Crystal; Space group; Case; Theory; Remark; Result
Rb2GeClI3; Immm; -; PBEsol; -; bulk modulus B 17 GPa
CoPt4Ni2Cu; No. 99; Mn-for-Ni substitution (MnNi) (site 2 of 2), 25% Mn; PBEsol+DMFT; -; "long-time d-shell moment in the paramagnet (maximum over sites) 3.662 μ_B; largest equal-time local magnetic moment of any d shell 3.816 μ_B"
ordered BiSbS0.5Te2.5; No. 8; neutral Sb antisite on the Te site (SbTe) (site 5 of 5), 30-atom cell; PBEsol+D3; -; computed E_gap (HOMO-LUMO) 0.000 eV
CaLaZnIn; No. 216; -; r2SCAN+SOC; -; "density of states N(E) averaged over approximately E_F ± 0.2 eV 0.448 states/eV per atom; mean Fermi velocity ⟨v_F⟩ 4.793 10⁵ m/s"
La6Cu3Zn11InGa9; P2; -; PBEsol; doubtful: the average over energy may be far from the value at the Fermi level itself, and can even change the other way; density of states N(E) averaged over approximately E_F ± 0.4 eV 0.428 states/eV per atom
RhAsP; P21/c; (110) surface, 8.0 Å film; rev-vdW-DF2; -; computed bandgap energy 0.00 eV
TiCoNiCu; P4mm; -; LDA; -; magnetic moment per atom 0.00 Bohr magnetons per atom
Zn2VO4; No. 12; (1 0 0)-oriented surface, 10.2 Å film; r2SCAN; -; magnetic moment per atom 0.14 Bohr magnetons per atom